Simulation summary

Q: What does HSE06 hybrid DFT give for an O vacancy near the monoclinic-HfO2(001)/amorphous-SiO2 interface (at a depth of 0.5 Å in monoclinic HfO2 from interface 2) (remark: one site in one model; shallow levels aren't counted; includes a wider rearrangement of the stack)?
A: The stable charge state with the Fermi level at the VBM of monoclinic HfO2 is 2 e and the stable charge state at EF = E_CBM of monoclinic HfO2 is -1 e.